{"formula": "gaseous Cr(CO)5(N2)", "case": "name: pentacarbonyl(dinitrogen)chromium", "xc": "ωB97X-D3(BJ)", "Hirshfeld charge on the Cr atom [e]": 0.20, "least positive Hirshfeld charge on one carbonyl ligand [e]": -0.08, "most positive Hirshfeld charge on one carbonyl ligand [e]": -0.04, "Hirshfeld charge on the dinitrogen ligand [e]": 0.03}